Calculated properties

Task: estimate the r²SCAN result for a (010)-oriented surface of zirconium beryllium oxide Zr3BeO (space group #63).
Answer: adsorption energy of H by r2SCAN -1.18 eV

Task: estimate the r²SCAN result for a (120)-oriented surface of rhodium zinc boride Rh8Zn5B4 (space group #65) (slab: large).
Answer: adsorption energy of H by r2SCAN -0.78 eV, adsorption energy of CO by r2SCAN -2.364 eV and adsorption energy of H less that of CO by r2SCAN 1.58 eV

Q: What does r²SCAN give for a (111)-oriented surface of C15 NbCo2?
A: The adsorption energy of H by r2SCAN is -0.88 eV, the adsorption energy of OH by r2SCAN is -1.535 eV and the adsorption energy of H less that of OH by r2SCAN is 0.65 eV.

Q: What does r²SCAN give for a (111)-oriented surface of intermetallic CeRh3 (space group #221)?
A: The adsorption energy of H by r2SCAN is -0.89 eV, the adsorption energy of S by r2SCAN is -3.331 eV and the adsorption energy of H less that of S by r2SCAN is 2.44 eV.

Q: What does r²SCAN give for a (101)-oriented surface of intermetallic LaAu (space group #62) (slab: large)?
A: The adsorption energy of H by r2SCAN is -0.422 eV.

Q: What does r²SCAN give for a (201)-oriented surface of titanium nitride Ti4N (space group #65)?
A: The adsorption energy of H by r2SCAN is -1.51 eV.

Q: What does r²SCAN give for the (001) surface of Ba2Nb5O9 (space group P4/mmm)?
A: The adsorption energy of H by r2SCAN is 0.03 eV.

Task: estimate the r²SCAN result for a (0001)-oriented surface of intermetallic Co3Ni (space group #194).
Answer: adsorption energy of H by r2SCAN -0.602 eV, adsorption energy of CO by r2SCAN -1.73 eV and adsorption energy of H less that of CO by r2SCAN 1.13 eV